Calculations on NiNTe (space group No. 14) with r2SCAN+rVV10 yield a wavelength of the dip in reflectivity of 560 nm and a reflectivity at the dip of 32 %. Calculations on BaCuTe2S4 (space group No. 121) with r2SCAN yield a wavelength of the dip in reflectivity of 400 nm and a reflectivity at the dip of 26 %. Calculations on Ti3GaN (space group No. 127) with r2SCAN yield a wavelength of the dip in reflectivity of 390 nm and a reflectivity at the dip of 43 %. Calculations on Y2RuIrAl (space group Imm2) with r2SCAN yield a wavelength of the dip in reflectivity of 520 nm and a reflectivity at the dip of 44 %. Calculations on Mg6Pd2Cu (space group No. 164) with r2SCAN yield a wavelength of the dip in reflectivity of 630 nm and a reflectivity at the dip of 64 %. With r2SCAN+rVV10, we obtain for Ba2Sc2Sb2As (space group No. 139) a wavelength of the dip in reflectivity of 390 nm and a reflectivity at the dip of 37 %. Calculations on Ta2Nb9 (space group No. 12) with r2SCAN yield a wavelength of the dip in reflectivity of 580 nm and a reflectivity at the dip of 50 %. Calculations on Ba2Au4SnSb3 (space group P-4m2) with r2SCAN+rVV10 yield a wavelength of the dip in reflectivity of 690 nm and a reflectivity at the dip of 46 %. Calculations on Sc4IrGa3 (space group No. 25) with r2SCAN yield a wavelength of the dip in reflectivity of 460 nm and a reflectivity at the dip of 42 %. Calculations on HfTaZn4 (space group F-43m) with r2SCAN yield a wavelength of the dip in reflectivity of 410 nm and a reflectivity at the dip of 40 %. Calculations on Y2Ni3Ge2 (space group No. 12) with r2SCAN yield a wavelength of the dip in reflectivity of 420 nm and a reflectivity at the dip of 40 %. Calculations on Ag4Zn3Ga (space group No. 123) with r2SCAN yield a wavelength of the dip in reflectivity of 500 nm and a reflectivity at the dip of 69 %.